First-principles data

The (001) surface of MoFe2B4 [Immm] (12.5 Å film) was studied in SevenNet-l3i5 (machine-learned potential), where its surface energy σ equals 2.41 J m-2.

In substituting for Ge (next to 3 Ge and 1 Si) in Ge2Si3 [C2/m] (1 in 12) was studied in SevenNet-0 (machine-learned potential), where its energy of substitution equals 0.66 eV.

A two-dimensional (2D) nanosheet of monoclinic WMoS<sub>2</sub>Se<sub>2</sub> [Cm, no. 8] (1 monolayer) was studied in LDA (VWN), where its electron effective mass m* equals 0.43 m_e.

A Hf<sub>Nb</sub> center (next to 3 C) in monoclinic Nb<sub>4</sub>CN [P2<sub>1</sub>/m, no. 11] (with 12.5% hafnium) was studied in rVV10, where its electronic density of states near the Fermi level (within about 0.4 eV) equals 0.442 states/eV per atom.

orthorhombic SnGeSi<sub>4</sub> [Imm2, no. 44] was studied in GLLB-SC, where its theoretical electronic band gap equals 0.60 eV.

In experiments on bulk Cu2GeSe3 (Imm2), the band gap is 0.78 eV (direct). Within DFT-PBEsol, orthorhombic copper germanium selenide(100) surface (6.0-Å-thick slab) is found to have a theoretical electronic band gap of 0.00 eV.

A (101) film of Al2Cu (about 8 Å thick, with Ru for the outermost Cu) was studied in DFT-PBE (remark: doubtful), where its electronic density of states near the Fermi level (within about 0.2 eV) equals 0.427 states/eV per atom.

Within SevenNet-0 (machine-learned potential), monoclinic ScGaO<sub>3</sub> [C2/m, no. 12] is found to have an average volume per atom of 12.2 Å3/atom.

Experiment gives TiO2 (rutile, P42/mnm) a mean surface energy of 2.2 J/m² (surface enthalpy). The (100) surface of TiO2(B) [C2/m] (5.8 Å film) was studied in DFT-PBEsol, where its surface energy σ equals 0.48 J m-2.

rhombohedral Ru<sub>2</sub>RhCo<sub>2</sub>(11-20) surface [R3m, no. 160] (5.2-Å-thick slab) was studied in DFT-PBEsol, where its mean nearest-neighbor separation equals 2.433 Å, its extent of the slab's atomic coordinates along the surface normal equals 3.869 Å and its minimum atomic pair distance r<sub>min</sub> equals 2.409 Å.

trigonal InGaN<sub>2</sub>(11-20) surface [P3m1, no. 156] (6.7-Å-thick slab) was studied in HSE06@PBE, where its ionization potential equals 6.17 eV.

rhombohedral rubidium hexafluoroarsenate(11-20) surface [R-3, no. 148] (11.4-Å-thick slab) was studied in DFT-PBEsol, where its E<sub>vac</sub> − E<sub>CBM</sub> equals 4.20 eV.

Within optB86b-vdW, a two-dimensional (2D) nanosheet of hexagonal indium monotelluride [P-6m2, no. 187] (layer count 3) is found to have an ionization potential of 4.97 eV.

A Sn<sub>Nb</sub> center in hexagonal SbNbS<sub>4</sub> [P-6m2, no. 187] (1/4 substitution) was studied in vdW-DF-cx (remark: doubtful: it includes the strain energy of another functional's geometry), where its energy of substitution equals 3.48 eV.

rhombohedral GeBi<sub>2</sub>Se<sub>4</sub> [R3m, no. 160] was studied in r2SCAN+rVV10, where its lattice parameter a equals 4.072 Å, its lattice constant c equals 39.94 Å, its mass density equals 7.005 g/cm³, its mean nearest-neighbor separation equals 2.818 Å and its mean spacing of neighbouring layers equals 13.31 Å.

Within DFT-PBE, a two-dimensional (2D) nanosheet of TaNbSe<sub>2</sub>Te<sub>2</sub> is found to have a theoretical electronic band gap of 0.00 eV.

Within HSE06@PBE, monoclinic HfSn<sub>2</sub>GeO<sub>8</sub> [Pm, no. 6] is found to have a theoretical maximum gap around the Fermi energy of 2.936 eV and a theoretical ε(lowest unoccupied) − ε(highest occupied) of 2.936 eV.

Within DFT-r2SCAN, tetragonal KAu<sub>4</sub>Ge<sub>2</sub> [I4/mcm, no. 140] (remark: doubtful) is found to have an electronic density of states near the Fermi level (within about 0.4 eV) of 0.301 states/eV per atom.

A Vac<sub>I</sub><sup>×</sup> center in rocksalt sodium iodide (Na-rich limit, 32-atom supercell) was studied in PET-OMat-S (machine-learned potential), where its formation energy equals 0.27 eV.

Within optB88-vdW, monoclinic Sn<sub>2</sub>GeSi<sub>11</sub>C<sub>2</sub> [Cm, no. 8] (remark: doubtful: it includes the strain energy of another functional's geometry) is found to have an excess enthalpy over a mechanical mixture of Cm Ge<sub>3</sub>Si<sub>11</sub>C<sub>2</sub> and Cm Sn<sub>3</sub>Si<sub>11</sub>C<sub>2</sub> of 35.55 meV/atom.

Within MACE-MPA-0 (machine-learned potential), a H<sub>i</sub><sup>×</sup> center in monoclinic InAlN<sub>2</sub> [Cm, no. 8] (+1% biaxial epitaxial strain on (10-10) (ordered-phase indexing), 32-atom simulation cell, elemental phases as reference) is found to have a formation energy of 0.68 eV.

The (110) surface of Rh [Fm-3m] (5.3 Å film) was studied in DFT-PBEsol, where its surface energy σ equals 2.96 J m-2.

Pb2SSe [R-3m] was studied in PET-OMAD-S (machine-learned potential), where its average volume per atom equals 27.1 Å3/atom.

Within r2SCAN+D3(BJ), a Vac<sub>Te</sub><sup>×</sup> center (site 2 of 2) in monoclinic ThTe<sub>2</sub>I<sub>2</sub> [C2/m, no. 12] (30-atom host supercell) is found to have a displacement d<sub>max</sub> of the most displaced host atom of 1.303 Å.